monoclinic HfO2, W-S pair (WHf–SO), charge 0, spin 1, on the O site with 3 Hf at a mean 2.08 Å, about C1 symmetry, nucleus: S with 1 W at 2.28 Å and 2 Hf at 2.39 to 2.53 Å, part of the defect, 2.28 Å from the atom with the most spin / HSE06 (remark: the isotropic part lacks core polarization) / ³³S Fermi contact hyperfine coupling: -5.50 MHz / anisotropic ³³S hyperfine parameter b (A∥ = a + 2b): -1.45 MHz